At the RPBE//rev-vdW-DF2 level, CH3OH* → CH3O* + H* on Ru(10-15) precovered with 5.9 C2H5/nm² (in-plane cell area 1.35 nm²) (remark: the layer rearranges into a higher form than its reference, and a lower one may exist; the layer rearranges into a lower form than its reference; the layer has a lower arrangement that the search missed; the search may have missed a lower arrangement of the layer) shows a reverse activation barrier from the separately adsorbed products of 0.95 eV.